## Fe2Al3Si in Fd-3m, Ge substituting for Si, 1 in 4
HSEsol results
density of electronic states g(E) within roughly 0.4 eV on either side of the Fermi level: 0.307 states/eV per atom

## Y4AlSe2 in P2_1/m, No. 11, neutral yttrium vacancy defect (next to 2 Al and 2 Se), 28-atom supercell, elemental reference states
DFT-HSE06 results
remark: doubtful: it includes the strain energy of another functional's geometry
ΔEf: 2.55 eV

## Ca4AgCuN2(110) surface in Amm2, No. 38, d_slab = 5.7 Å
DFT-r2SCAN results
ionization potential: 2.95 eV

## Y3ZrRh4 in P4/mmm, No. 123, substitutional strontium on the yttrium site (14-fold site), substituted fraction x = 1/12
DFT-HSE06 results
substitution energy: 1.61 eV

## Rh, iridium at a substitutional site, substituted fraction x = 1/27
DFT-r2SCAN results
cell length a: 3.806 Å
average distance from the impurity site to the 12 nearest atoms: 2.686 Å
relative change in volume per atom: 0.138 %

## FeCo3Ni2(100) surface in C2/m, No. 12, d_slab = 10.4 Å
DFT-HSE06 results
calculated band gap: 0.00 eV

## YScPd(10-10) surface in P-62m, No. 189, d_slab = 18.3 Å
LDA (VWN) results
remark: doubtful: it includes the strain energy of another functional's geometry
surface energy σ: 1.39 J/m²

## CaYCu2Ge2 in P-3m1, neutral Cu-on-Ge antisite, 24-atom cell
r²SCAN+SOC results
density of electronic states g(E) within roughly 0.4 eV on either side of the Fermi level: 0.420 states/eV per atom

## Ti4InGeC2 in P-6m2, No. 187, neutral titanium vacancy defect (site 1 of 2), supercell of 32 atoms
DFT-r2SCAN results
mean radial displacement of the defect's first coordination shell (positive outward): 0.093 Å
greatest distance moved by any host atom: 0.093 Å

## AlGa3Si2O10 in Cm, No. 8
DFT-PBEsol results
cell volume per atom: 9.9 Å³/atom

## rutile MgF2(110) surface in P4_2/mnm, No. 136, d_slab = 16.4 Å
DFT-HSE06 results
surface energy σ: 0.65 J/m²

## RbCaSb in P4/nmm, (100) surface, 8.0 Å film
vdW-DF3-opt2 results
calculated band gap: 0.61 eV

## ordered Hf0.5Ti0.5S2 in C2/m, No. 12
PET-MAD-S 1.6+D3(BJ) (machine-learned potential) results
cell volume per atom: 20.7 Å³/atom

## 4H-SnS2 in P6_3mc, No. 186, substitutional bismuth on the sulfur site (site 2 of 2), substituted fraction x = 1/16
PET-MAD-S 1.6+D3(BJ) (machine-learned potential) results
substitution energy: 2.28 eV

## Ag2GeTe3(010) surface in Cc, No. 9, d_slab = 13.3 Å
HSEsol+SOC results
calculated band gap: 0.76 eV
experiment: bulk Ag2GeTe3 (phase not stated): band gap 0.25 eV (electrical)

## La4Y2SbP3 in Amm2, No. 38
DFT-PBEsol results
enthalpy of formation: -1.22 eV per atom